Simulation summary

fluorinated α-Al2O3(0001), with 10.2 F per nm², ligand transfer F* + Zn(CH3)2 → CH3* + ZnF(CH3), which hands CH3 to a top Al atom (originally bonded to 2 O and 2 F), 1.37 nm² cell / r2SCAN+rVV10 (remark: the starting site has a lower form) / product-state length of the new C-Al bond: 1.91 angstrom